Simulation summary

Within DFT-PBEsol, VNb2CN2 (C2) (on the lattice of TaNb2CN2) is found to have a density of electronic states g(E) within roughly 0.2 eV on either side of the Fermi level of 0.578 states/eV per atom and a directionally averaged resistivity–mean free path product of 11.74 10⁻¹⁶ Ω m². Within DFT-PBEsol, cubic MgZnGa$_{4}$O$_{8}$ (F$\bar{4}$3m) is found to have a V/N of 10.4 A^3/atom.